DFT results

We ran DFT-r2SCAN on SrAg2In2 (C2/m) and found that its states at the Fermi level is 0.36 per eV per atom.

We ran DFT-r2SCAN on tetragonal HfTaSi (No. 139) and found that its mean interband ε2 from 800 to 2500 nm is 31.

When garnet-type Na₁.₅Li₁.₅CrF₆ is calculated with r2SCAN+U, the energy above hull is 0.0 meV/atom and the density is 3.05 g/cm³. In experiments on it, the density is 2.99 g/cm³ (garnet, powder, experimental density, not X-ray).

We ran r2SCAN+rVV10 on rhombohedral PdTe (No. 166) and found that its field gradient Vzz (Pd) is 0.54 ×10²¹ V/m², its field gradient's asymmetry (Pd) is 0.00, its quadrupole coupling size (Pd) is 8.65 MHz, its highest NQR line (Pd) is 2.59 MHz, its field gradient Vzz (Te) is -3.78 ×10²¹ V/m² and its field gradient's asymmetry (Te) is 0.00.

When SrMgCuSn2 (I-4m2) is calculated with DFT-r2SCAN, the plasma frequency is 4.22 eV, the rms Fermi velocity is 8.80 ×10⁵ m/s, the resistivity times mean free path is 24.6 ×10⁻¹⁶ Ω m², the lowest plasma frequency is 3.39 eV, the highest plasma frequency is 4.58 eV and the resistivity times mean free path along best axis is 21.4 ×10⁻¹⁶ Ω m².

We ran DFT-r2SCAN on orthorhombic Ca₂NiSn₂ (No. 59) and found that its field gradient Vzz (Ni) is 2.45 ×10²¹ V/m², its field gradient's asymmetry (Ni) is 0.54, its quadrupole coupling size (Ni) is 9.60 MHz and its highest NQR line (Ni) is 5.03 MHz.

When orthorhombic ThRe₄Si₂ (No. 58) is calculated with DFT-r2SCAN, the absorption of a small sphere in water (400 to 700 nm) is 6.7 μm²/μm³ and the absorption of a small sphere in water (700 to 1350 nm) is 3.0 μm²/μm³.

We ran r2SCAN+rVV10 on monoclinic Al₃AsTe₃ (No. 8) and found that its elastic constant (C11) is 93.9 GPa, its elastic constant (C12) is 13.6 GPa, its elastic constant (C13) is 23.6 GPa, its elastic constant (C22) is 94.2 GPa, its elastic constant (C23) is 26.4 GPa and its elastic constant (C33) is 79.2 GPa.

When cubic Mg₆Si₂N (No. 225) is calculated with DFT-r2SCAN, the bulk modulus is 68 GPa.

We ran DFT-r2SCAN on orthorhombic Ca₈Al₂Si (No. 71) and found that its mean Bader charge (Ca) is 1.17 e, its mean Bader charge (Al) is -3.15 e and its mean Bader charge (Si) is -3.05 e.

We ran DFT-r2SCAN on rutile NbO₂ and found that its electrons per atom (filled shells, Nb 4d) is 2.8, its band centre from the Fermi level (filled shells, Nb 4d) is -5.14 eV, its electrons per atom (filled shells, O 2p) is 4.9 and its band centre from the Fermi level (filled shells, O 2p) is -5.70 eV.

We ran DFT-r2SCAN on tetragonal ordered Sr₀.₅Ca₀.₅RhN (No. 115) and found that its width of hyperbolic range is 0.33 eV and its mean interband ε2 from 800 to 2500 nm is 17.

We ran DFT-r2SCAN on tetragonal Pd₉Ag₂Au (No. 123) (remark: metallic, and in good metals electrons carry most of the heat) and found that its bulk over shear modulus is 3.29, its longitudinal sound speed is 4.33 km/s, its transverse sound speed is 2.01 km/s, its mean sound speed is 2.27 km/s, its Debye temperature is 271 K and its minimum lattice thermal conductivity is 0.75 W/(m K).

We ran DFT-r2SCAN on orthorhombic Ac₂ClF₅ (No. 71) and found that its mean Bader basin volume (Ac) is 21.3 Å³, its mean Bader basin volume (Cl) is 34.2 Å³ and its mean Bader basin volume (F) is 15.5 Å³.

We ran DFT-r2SCAN on hexagonal BaSr₂In₆ (No. 191) and found that its formation energy is -0.6 eV per atom.

When orthorhombic GePS (No. 52) is calculated with r2SCAN+rVV10, the mean Bader basin volume (Ge) is 14.8 Å³, the mean Bader basin volume (P) is 23.8 Å³ and the mean Bader basin volume (S) is 28.8 Å³.